{"formula": "α-quartz silicon dioxide", "case": "N-for-O substitution (N_{O}), net spin 2 μB at charge +1 and 1 μB at charge 0", "xc": "HISS", "remark": "such values missed their lab check", "vertical emission energy for radiative electron capture at charge state +1 [eV]": 5.26, "vertical optical transition energy for electron ionization at q = 0 [eV]": 8.55, "vertical photoluminescence energy for hole capture at charge 0 [eV]": 0.42, "vertical optical transition energy for hole ionization at q = +1 [eV]": 3.71}
{"formula": "O interstitial in amorphous InGaZnO4", "case": "at a site where it rests at charge 0 as a peroxide ion, with O bonded to Zn at 1.94 Å, In at 2.19 Å, and O bonded to In at 2.16 Å, In at 2.20 Å, In at 2.30 Å, Fermi level at the conduction band minimum, against ½O2", "xc": "r2SCAN meta-GGA", "remark": "a learned potential made the glass; not checked against measurements, and a related check on crystals missed; one site in one model", "formation energy in charge state 0 [eV]": 0.56, "formation energy in charge state -2 [eV]": -0.62}
{"formula": "monoclinic HfO2", "sg": "P21/c", "case": "F on O's site next to S on O's site, charge +1, on the O site with 3 Hf at 2.04 to 2.14 Å, atom: S with 5 Hf at 2.38 to 3.20 Å, 1 F at 2.65 Å and 7 O at 2.72 to 3.02 Å, part of the defect", "xc": "r²SCAN ΔSCF", "remark": "such values missed their lab check, which had only other elements", "S 2p BE shift referenced to the sulfur-on-oxygen defect with charge 0 [eV]": 0.34, "S 2p initial-state CLS vs. S_O (q = 0) [eV]": 0.34, "final-state relaxation contribution to the S 2p BE shift (reference: S on the O sublattice at charge 0) [eV]": 0.00}
{"formula": "(0001) face of ruthenium with 25% of its hcp hollows filled by oxygen in a 2×2 superstructure", "case": "Cl atom (bonded to B, and to 2 Ru of the surface) of intact adsorbed BCl3, coverage 0.99 per nm²", "xc": "r²SCAN ΔSCF on r²SCAN+rVV10 geometries", "remark": "its lab check passed, but had no case like this; at best metastable, as a reacted form is lower", "Cl 2p3/2 core-level binding energy (CLBE, Fermi-level reference, aligned to one measured peak) [eV]": 199.04}